formula  symmetry  method  result
tetragonal AgIn2PS2  I-4m2, No. 119  PET-MAD-S 1.6 (machine-learned potential)  average volume per atom 25 Å³/atom
trigonal TiSeTe  P-3m1, No. 164  rVV10  average volume per atom 25 Å³/atom
rhombohedral InSbO3  R3m, No. 160  hybrid DFT (HSE06)  heat of formation -1.4 eV/atom
trigonal In3Ga3As4Sb2  P3m1, No. 156  PET-MAD-S 1.6 (machine-learned potential)  lowest zone-centre optic mode frequency (negative when imaginary) 27.63 cm^-1